Computed values

* bond scission of adsorbed CH3CH2CH2CH3 that gives CH3CH2CH2CH2* and H* on iridium (100): harmonic transition-state theory on RPBE//rev-vdW-DF2 log10 of the backward rate constant in s⁻¹ (300 °C, per site at unit coverages) 7.3, log10 of the reaction probability per collision from the gas (300 °C) -10.2
* F loss from SiF4* to give SiF3* and F* on the Si-terminated (110) facet of Mo3Si already carrying 14.8 Si adatoms per nm², simulation cell of 1.35 nm² in the surface plane: harmonic transition-state theory on r²SCAN+rVV10//rev-vdW-DF2 (remark: the same calculation in rev-vdW-DF2 missed its lab check on clean surfaces' barriers; the surface itself rearranges; the layer rearranges into a higher form than its reference, and a lower one may exist; an adsorbed state may be short-lived; the layer has a lower arrangement that the search missed) log10 of the backward rate constant in s⁻¹ (300 °C, per site at unit coverages) -0.3
* the reaction CH3OH* → CH3O* + H* on Rh(211) precovered with 9.4 CO per nm², 1.07 nm² cell: harmonic transition-state theory on RPBE//rev-vdW-DF2 (remark: the layer rearranges into a higher form than its reference, and a lower one may exist) log10 of the backward rate constant in s⁻¹ (300 °C, per site at unit coverages) 8.6
* Al(CH3)3* → Al(CH3)2* + CH3* on iPr-amd-precovered (1.2 nm⁻²) Al/Ni-terminated NiAl(110), 1.64 nm² cell, iPr-amd: N,N'-diisopropylacetamidinate: harmonic transition-state theory on optB88-vdW//rev-vdW-DF2 (remark: the same calculation in rev-vdW-DF2 missed its lab check on clean surfaces' barriers; the saddle has no imaginary mode on a rigid slab) log10 of the backward rate constant in s⁻¹ (300 °C, per site at unit coverages) 7.3
* MoO2Br2* + SiI3* → MoO2Br* + SiBrI3* over the Si-terminated (10-11) surface of the hexagonal polymorph of MoSi2: harmonic transition-state theory on rev-vdW-DF2 (remark: this method missed its lab check on barriers; the surface itself rearranges; close to its periodic image, so may depend on the cell's size; further bonds break past the saddle) log10 of the backward rate constant in s⁻¹ (300 °C, per site at unit coverages) 10.5
* the reaction O2* → 2 O* on Ru(10-15) precovered with 0.6 cymene per nm², 1.69 nm² cell, cymene: p-cymene: harmonic transition-state theory on rev-vdW-DF2 (remark: this method missed its lab check on clean surfaces' barriers; the search may have missed a lower arrangement of the layer) log10 of the backward rate constant in s⁻¹ (300 °C, per site at unit coverages) -18.6
* iodine transfer from SiClI* to the Sc/Si-terminated ScSi(010) surface (c < a < b axis convention) to give SiCl* and I*: harmonic transition-state theory on RPBE//rev-vdW-DF2 (remark: a bond is so stretched that an adsorbate may be little more than its pieces) log10 of the backward rate constant in s⁻¹ (300 °C, per site at unit coverages) -1.2
* reaction Si2H6* → SiH3SiH2* + H* on Si-terminated tetragonal WSi2(112) precovered with 4.8 CH3 per nm², simulation cell of 1.24 nm² in the surface plane: harmonic transition-state theory on rev-vdW-DF2 (remark: this method missed its lab check on clean surfaces' barriers; the layer rearranges into a higher form than its reference, and a lower one may exist) log10 of the backward rate constant in s⁻¹ (300 °C, per site at unit coverages) 7.4
* SiHI3(a) → SiI3(a) + H(a) on CoSi2(110)-Co/Si: harmonic transition-state theory on RPBE//rev-vdW-DF2 (remark: it probably has a faster way to split; the saddle is mainly another motion than the bond's breaking) log10 of the backward rate constant in s⁻¹ (300 °C, per site at unit coverages) 3.7, log10 of the reaction probability per collision from the gas (300 °C) -6.5
* reaction SiH4* → SiH3* + H* on Si-terminated NiSi2(111) precovered with 1.7 PF3 per nm², simulation cell of 1.15 nm² in the surface plane: harmonic transition-state theory on optB88-vdW//rev-vdW-DF2 (remark: the same calculation in rev-vdW-DF2 missed its lab check on clean surfaces' barriers; an adsorbed state may be short-lived) log10 of the backward rate constant in s⁻¹ (300 °C, per site at unit coverages) -0.6
* reaction Ti(CH2)(CH3)Cp2* → Ti(CH3)Cp2* + CH2* on Si/Ti-terminated Ti5Si3(0001): harmonic transition-state theory on rev-vdW-DF2 (remark: this method missed its lab check on barriers; the program warned about an electronic state; an adsorbate's ring lies on the surface, and has nearly left its metal; the barrier may be far too high, as the path may not begin at the reactant's lowest pose) log10 of the backward rate constant in s⁻¹ (300 °C, per site at unit coverages) -14.4
* dissociative step Si2H6* → 2 SiH3* on the Si-terminated TaSi2(10-12) slab precovered to 11.8 Si nm⁻², simulation cell of 1.53 nm² in the surface plane: harmonic transition-state theory on RPBE//rev-vdW-DF2 log10 of the backward rate constant in s⁻¹ (300 °C, per site at unit coverages) -12.0, log10 of the reaction probability per collision from the gas (300 °C) -17.1